Crystal; Symmetry; Theory; Vibrational free energy at 50 K [meV atom⁻¹]; Vibrational free energy at 100 K [meV atom⁻¹]; Vibrational free energy at 200 K [meV atom⁻¹]; Vibrational free energy at 298 K [meV atom⁻¹]; Vibrational free energy at 600 K [meV atom⁻¹]; Vibrational free energy at 1000 K [meV atom⁻¹]
TaBO4; I41/amd; r²SCAN; 101; 101; 96; 87; 29; -98
Gd2Si2O7; P21/c, monoclinic; r²SCAN; 81; 79; 70; 54; -27; -188
SrIr2O6; P-31m, trigonal; r²SCAN; 66; 64; 54; 36; -54; -228
Sr4HfZr3O12; P-1; r²SCAN; 56; 54; 42; 22; -77; -265
MnMoO3(SeO3)·H2O; P-1, triclinic; r2SCAN+U; 109; 107; 97; 81; -1; -160
MnIn2SeS3; P1, triclinic; r2SCAN+rVV10; 33; 29; 8; -22; -158; -397
MgSi16O32; P2/m, monoclinic; r²SCAN; 102; 101; 93; 80; 11; -131
Zn2(BO3)(OH); P21, monoclinic; r²SCAN; 114; 113; 104; 89; 13; -138
V3OF5; C2/m, monoclinic; r2SCAN+U; 56; 55; 46; 29; -63; -241
ordered Mg0.75Zn0.25O; P-43m, cubic; r²SCAN; 72; 71; 64; 51; -26; -182
FeAl2Se3S; P1, triclinic; r²SCAN; 39; 35; 18; -9; -133; -356
BaCu2O4; I41/a; r²SCAN; 63; 61; 50; 32; -61; -240
Tl2PdCl6; Fm-3m, cubic; r2SCAN+rVV10; 26; 18; -9; -47; -207; -478
Ce2SiO4Te; Pbcm, orthorhombic; r2SCAN+U; 63; 60; 47; 25; -76; -266
Cu2SiTe2Se; Cmc21, orthorhombic; r²SCAN; 28; 23; 0.0; -33; -179; -431
Cs3InO3; P21/c, monoclinic; r2SCAN+rVV10; 33; 26; 1; -34; -183; -439
Ca3Mg2Cu2P4; P-3m1, trigonal; r²SCAN; 39; 37; 23; -1; -116; -327
La2ScRhO6; P21/c, monoclinic; r²SCAN; 59; 57; 47; 29; -64; -244
MgMoN2; P63/mmc, hexagonal; r²SCAN; 85; 84; 81; 71; 10; -125
Ba2AgAlS4; P21/c, monoclinic; r2SCAN+rVV10; 33; 28; 6; -26; -166; -410
Hf2N2Se; P63/mmc, hexagonal; r²SCAN; 58; 55; 43; 22; -79; -269
BaSi2O5; C2/c, monoclinic; r²SCAN; 88; 86; 76; 59; -23; -183
ZnAl2Te2Se2; C2; r2SCAN+rVV10; 32; 27; 6; -25; -164; -407
AgBiSCl2; Cmcm; r²SCAN; 23; 16; -12; -50; -212; -487